Relaxed structures from a DFT study of the reaction Ru(tmm)(CO)3* → Ru(CO)3* + tmm* on Ru(10-15) precovered with 8.9 O per nm²

They can include metastable forms and reference structures, such as a clean host or a free molecule. Learned potentials proposed many of the starting structures, and made any amorphous part.

A slab (O15Ru100), relaxed in rev-vdW-DF2 with the first 50 atoms held:
115
Lattice="14.2115 0 0 -6.4626 11.9131 0 0 0 25" pbc="T T F"
Ru 7.378 0.919 6
Ru 6.086 3.301 6
Ru 4.793 5.684 6
Ru 3.501 8.067 6
Ru 2.208 10.449 6
Ru 0.273 0.148 6.134
Ru -1.02 2.53 6.134
Ru -2.312 4.913 6.134
Ru -3.605 7.296 6.134
Ru -4.897 9.678 6.134
Ru 4.793 1.058 6.803
Ru 3.501 3.441 6.803
Ru 2.208 5.824 6.803
Ru 0.916 8.206 6.803
Ru -0.377 10.589 6.803
Ru 11.899 0.287 6.937
Ru 10.607 2.67 6.937
Ru 9.314 5.053 6.937
Ru 8.022 7.435 6.937
Ru 6.729 9.818 6.937
Ru 2.208 1.198 7.607
Ru 0.916 3.581 7.607
Ru -0.377 5.963 7.607
Ru -1.669 8.346 7.607
Ru -2.962 10.729 7.607
Ru 9.314 0.427 7.741
Ru 8.022 2.81 7.741
Ru 6.729 5.192 7.741
Ru 5.437 7.575 7.741
Ru 4.144 9.957 7.741
Ru -0.377 1.338 8.411
Ru -1.669 3.72 8.411
Ru -2.962 6.103 8.411
Ru -4.254 8.485 8.411
Ru -5.547 10.868 8.411
Ru 6.729 0.567 8.544
Ru 5.437 2.949 8.544
Ru 4.144 5.332 8.544
Ru 2.852 7.714 8.544
Ru 1.559 10.097 8.544
Ru 11.25 1.477 9.214
Ru 9.957 3.86 9.214
Ru 8.665 6.242 9.214
Ru 7.372 8.625 9.214
Ru 6.08 11.008 9.214
Ru 4.144 0.706 9.348
Ru 2.852 3.089 9.348
Ru 1.559 5.471 9.348
Ru 0.267 7.854 9.348
Ru -1.026 10.237 9.348
Ru 8.678 1.63 10.029
Ru 7.365 4.019 9.994
Ru 6.095 6.383 9.992
Ru 4.822 8.767 10.006
Ru 3.503 11.153 10.005
Ru 1.572 0.836 10.144
Ru 0.253 3.217 10.106
Ru -1.04 5.617 10.131
Ru -2.32 7.965 10.118
Ru -3.631 10.395 10.119
Ru 6.067 1.754 10.801
Ru 4.774 4.124 10.826
Ru 3.472 6.508 10.824
Ru 2.174 8.895 10.822
Ru 0.884 11.281 10.844
Ru 13.158 0.982 10.904
Ru 11.875 3.349 10.922
Ru 10.607 5.758 10.912
Ru 9.333 8.152 10.943
Ru 7.977 10.503 10.898
Ru 3.454 1.858 11.648
Ru 0.938 6.681 11.648
Ru -1.648 11.464 11.643
Ru 10.568 1.111 11.729
Ru 9.352 3.503 11.73
Ru 2.222 4.274 11.652
Ru -0.331 9.072 11.67
Ru 5.405 10.645 11.727
Ru 8.055 5.931 11.793
Ru 6.732 8.321 11.76
Ru 0.83 1.952 12.367
Ru -0.46 4.354 12.425
Ru 4.126 8.49 12.442
Ru -2.968 9.169 12.365
Ru 8.127 1.213 12.528
Ru -1.742 6.782 12.545
Ru 2.861 10.81 12.465
Ru -4.432 11.557 12.465
Ru 6.771 3.654 12.557
Ru 5.351 6.006 12.559
Ru 12.492 2.16 13.078
Ru 11.28 4.509 13.142
Ru 7.291 11.722 13.114
O 8.445 4.535 13.203
O 6.953 6.947 13.193
Ru 9.964 7.087 13.223
Ru 8.735 9.264 13.239
O -2.723 10.933 13.245
O 1.198 3.634 13.303
O -0.017 6.083 13.306
O -1.326 8.568 13.334
Ru 5.495 1.534 13.394
Ru 4.231 3.852 13.385
Ru 3.021 6.231 13.355
Ru 1.74 8.63 13.383
Ru 0.395 10.993 13.398
O 3.586 1.991 13.683
O 7.274 2.265 13.946
O -2.723 6.104 14.222
O -5.444 11.106 14.201
O 4.616 5.423 14.418
O 5.858 0.123 14.626
O 2.456 7.414 14.701
O 9.239 8.116 14.668
O 1.074 9.821 14.729
